Within r2SCAN with HSE06 band edges, Li on Ca's site in parawollastonite (CaSiO3) [P21/c] (site 4e at 0.03 0.12 0.25, in the growth that favours it most) (remark: further charges may be stable) is found to have a formation energy with Fermi level at valence band top (charge 0) of 1.80 eV and a formation energy with Fermi level at valence band top (charge -1) of 3.77 eV.